Q: What does r²SCAN give for a vacant aluminum site (Va_Al) in monoclinic CuAl in C2/m, monoclinic (site of multiplicity 4 and symmetry m, lowest such form found, cell with β = 125°)?
A: The relaxation volume (100-site supercell) is -3.6 Å³.